Calculated properties

Q: What does r²SCAN give for an H atom in an interstitial site at the Σ5 (310) symmetric tilt grain boundary with tilt axis [001] in fluorite NiSi2 (solute coverage of one atom per 0.92 nm²) (remark: not checked against measurements; the fracture surfaces are metastable; the cut leaves faces that lie above the crystal's plain ones)?
A: The Rice-Wang change in work of separation per solute atom, solute at its most stable site on either fracture surface (negative if embrittling) is -1.12 eV, the ΔW_sep (solute at its lowest-energy fracture-surface site) is -0.20 J/m^2 and the E(solute at its most stable site on either fracture surface) − E(solute on an interstitial site in bulk NiSi2) is -2.38 eV.

Task: estimate the RPBE result for Cu substituting for Ni at the (111) twin boundary in MnP-type NiSi (one solute atom per 1.14 nm²) (remark: not checked against measurements; the cut leaves faces that lie above the crystal's plain ones).
Answer: solute-induced change in the work of separation per solute atom in the Rice-Wang model, solute staying where cleavage leaves it (negative = embrittling) -0.12 eV